DFT results

*Al(CH₂CHCH₂)Cl → *AlCl + *CH₂CHCH₂ on the Al-terminated (101̄1) facet of Ni₂Al₃
functional: r2SCAN+rVV10//rev-vdW-DF2
remark: this method puts whole depositions too far uphill
ΔE_rxn (species adsorbed separately): -0.26 eV